{"compound": "KMnPuTe3", "space_group": "P21/m", "method": "r2SCAN+rVV10", "net magnetization [μB per atom]": 0.8}
{"compound": "Ba2BiAs", "space_group": "Cmcm", "method": "HSE", "computed band gap in the presence of spin-orbit coupling [eV]": 0.25}
{"compound": "Sc3MoO7", "space_group": "C2221", "method": "r2SCAN+U", "conduction-band effective mass [m₀]": 1.30}
{"compound": "Zr4CoC2", "space_group": "Cmcm", "method": "r²SCAN", "cell volume per atom [Å³ per atom]": 16}
{"compound": "Na2TlAg3Cl6", "space_group": "C2/m", "method": "r2SCAN+rVV10", "hole effective mass along c [m₀]": 0.41, "b-axis hole effective mass [m₀]": 0.53, "effective mass of holes normal to the (100) plane [m₀]": 8.1}
{"compound": "VCr7", "space_group": "I4/mmm", "method": "r²SCAN", "net magnetization [μB per atom]": 0.0}
{"compound": "YSi3", "space_group": "Cmcm", "method": "r²SCAN", "imaginary part of the dielectric constant due to interband transitions at 3 eV": 14, "imaginary part of the dielectric constant due to interband transitions at 5 eV": 13}
{"compound": "Ba2PdPt3Zn4", "space_group": "P-4m2", "method": "r²SCAN", "density of states at the Fermi level with spin-orbit coupling [per eV per atom]": 0.30}